Simulation summary

Q: What does DD-RSH-CAM give for Ag on Al's site in YAG (Y3Al5O12) [Ia-3d] (on the 16a site with 6 O neighbours at a mean 1.92 Å)?
A: The shortest Ag–O bond length, q = -1 is 2.13 Å, the off-center displacement of Ag (charge state -1) is 0.00 Å, the shortest Ag–O bond length, q = -2 is 2.32 Å and the off-center displacement of Ag (charge state -2) is 0.01 Å.

Q: What does r2SCAN meta-GGA give for Ag incorporated on the Nb sublattice in zeta-Nb₂O₅?
A: The shortest Ag–O bond length, q = -3 is 2.05 Å, the off-center displacement of Ag (charge state -3) is 0.10 Å, the shortest Ag–O bond length, q = -4 is 2.19 Å and the off-center displacement of Ag (charge state -4) is 0.07 Å.

Q: What does DD-RSH-CAM give for interstitial Ag in cubic La2O3 [Ia-3] (remark: this charge state isn't settled)?
A: The shortest Ag–O bond length, q = -2 is 2.79 Å and the shortest Ag–O bond length, q = -3 is 2.82 Å.